TASK gives an In vacancy near the interface of Al2O3 on In-terminated InP(001) (3.5 Å into the InP from interface 1, the upper cation-terminated (001) face of InP against Al2O3, at a site bonded to 4 P) (remark: one site in one model; a metastable level in HSE06; the same calculation in HSE06 missed its lab check) a defect transition level (-2/-3) above E_V of InP of 0.91 eV.